Calculated properties

Compound & System & Method & Transition-state interatomic distance of the Ga–N bond made in the reaction [angstrom] & Transition-state interatomic distance of the C–Ga bond made in the reaction [angstrom] & d(Ga–C) at the TS (bond cleaved) [angstrom] & Minimum possible magnitude of the imaginary frequency at the saddle point [cm^-1] \\
\hline
Mg-substituted bare GaN(10-10) (single Mg, nearest same-type top-layer site not bonded to the reaction site) & reaction Ga(CH3)3(g) → Ga(CH3)2* + CH3* (dissociative adsorption; Ga(CH3)2 goes to the N atom and CH3 to the Ga atom) at two bonded surface atoms (bare Ga and bare N), 1.32 nm² slab cell & r2SCAN+rVV10 & 2.04 & 2.78 & 2.10 & 57 \\